Simulation summary

We ran PET-MAD-S 1.6 (machine-learned potential) on BeHg₂SSe₂ [P3m1] and found that its formation energy from the elements is -0.4 eV/atom. We ran DFT-PBEsol on AlInNa₂S₃Se [P1] and found that its formation energy from the elements is -1.0 eV/atom. When GaB3N3As [P3m1] is calculated with DFT-PBEsol, the formation energy from the elements is -0.2 eV/atom. We ran DFT-PBEsol on Ti2GaP [R-3m] and found that its formation energy from the elements is -0.8 eV/atom. When NbSn₂V₅ [P4̄m2] is calculated with DFT-HSE06 (remark: doubtful: it includes the strain energy of another functional's geometry), the formation energy from the elements is -0.1 eV/atom. We ran rVV10 on Pt₄S₃Te [Pm] and found that its formation energy from the elements is -0.2 eV/atom. We ran MS2 on C₂GeSi₇ [Imm2] (remark: doubtful: it includes the strain energy of another functional's geometry) and found that its formation energy from the elements is 0.3 eV/atom. When CdPtRhZn [Pmmm] is calculated with DFT-HSE06, the formation energy from the elements is -0.4 eV/atom. When Pt2S3Se [Pm] is calculated with rVV10, the formation energy from the elements is -0.4 eV/atom. When CuGa₂Pd₂Y [P3̄m1] is calculated with DFT-PBEsol, the formation energy from the elements is -0.7 eV/atom. We ran DFT-PBEsol on InN₄ScY₂ [P4/mmm] and found that its formation energy from the elements is -1.4 eV/atom. When CdMg₂Te₅Zn₂ [I4̄m2] is calculated with OFR2, the formation energy from the elements is -0.6 eV/atom.